formula	space group	theory	shear modulus [GPa]	Young's modulus [GPa]	Poisson ratio	density [g/cm³]	hydrostatic bulk modulus [GPa]	universal anisotropy index
Ba3SrAs2N	Immm	r2SCAN+rVV10	22.9	57.7	0.26	5.06	39.3	0.31
AgGa4Al3	C2/m	r²SCAN	15.3	42.0	0.38	5.65	42.7	7.6
CaLa4Al5	P4/mmm	r²SCAN	22.1	57.5	0.30	4.45	48.0	12
BaLaS2F	P4/nmm	r2SCAN+rVV10	17.3	47.1	0.36	4.64	55.9	3.1